Calculated properties

| Crystal | Space group | System | observed | Method | Remark | Workfunction [eV] |
|---|---|---|---|---|---|---|
| Pd3W | Pmmn | (100) facet, 9.0 Å film | - | MS-PBEl | - | 4.99 |
| Hf2NbTe6 | C2/m | 2D slab, 1 layer | - | DFT (LDA) | - | 4.90 |
| AlIn2Zr | I4/mmm | (100) facet, 6.2 Å film | - | DFT-PBEsol | - | 4.29 |
| Ag3Pd5 | Fmmm | (110) facet, 11.4 Å film | - | TM | - | 5.03 |
| rock-salt ScSe | Fm-3m | (110) facet, 9.5 Å film | - | DFT (LDA) | - | 3.36 |
| CuLaPdY | F-43m | (110) facet, 7.5 Å film | - | HSEsol+SOC | - | 3.00 |
| Al4Ge2La2Ni | I4/mmm | (100) facet, 4.2 Å film | - | DFT (r2SCAN) | - | 3.67 |
| CMg2NTi4 | P-3m1 | (11-20) facet, 6.1 Å film | - | DFT (r2SCAN) | - | 3.32 |
| γ-Ni | - | (111) facet, 18.0 Å film | work function = 5.22 eV (fcc, single crystal, (111) face, thermionic emission) | DFT-PBEsol | - | 5.21 |
| BaScSi | P4/nmm | (100) facet, 4.8 Å film | - | hybrid DFT (HSE06) | doubtful | 2.62 |
| Sc2Pt2Ga | - | (100) film, about 8 Å thick (on the ordered crystal's own axes), with Sn for the outermost Ga | - | DFT-PBEsol | - | 4.31 |
| GaO2V | R-3m | (11-20) facet, 5.5 Å film | - | DFT-PBEsol | - | 4.28 |